DFT results

SbAsBr₆ (R3) was studied in hybrid DFT (HSE06), where its calculated smallest direct band-gap energy Eg,dir equals 3.42 eV.
tetragonal Rb₂KInF₆ was studied in hybrid DFT (HSE06), where its calculated smallest direct band-gap energy Eg,dir equals 7.81 eV.
InAlSiO₄ (R3c) was studied in DFT (r2SCAN), where its calculated smallest direct band-gap energy Eg,dir equals 3.26 eV.
Ho₂ZnTiO₆ (P2₁/c) was studied in hybrid DFT (HSE06) (remark: 4f levels left out), where its calculated smallest direct band-gap energy Eg,dir equals 4.83 eV.
Cd₆Ti₆O₁₇(TeO₃) (P1) was studied in hybrid DFT (HSE06), where its calculated smallest direct band-gap energy Eg,dir equals 3.91 eV and its calculated fundamental gap including spin–orbit effects equals 3.75 eV.
Within hybrid DFT (HSE06), Zn₅TeSe₄ (I4̄m2) is found to have a calculated smallest direct band-gap energy Eg,dir of 2.07 eV.
MnAl₂Te₄ (I4̄) was studied in hybrid DFT (HSE06), where its calculated smallest direct band-gap energy Eg,dir equals 2.64 eV.
BiAsTeSe2 (P3m1) was studied in r²SCAN+D4, where its calculated smallest direct band-gap energy Eg,dir equals 0.65 eV.